{"compound": "V2RhCo", "space_group": "P4/mmm", "system": "lattice fixed to that of V2RhPt", "method": "PBEsol", "DOS within ~0.2 eV of EF [states/eV per atom]": 1.290, "Fermi-surface average of vF [10⁵ m/s]": 3.130}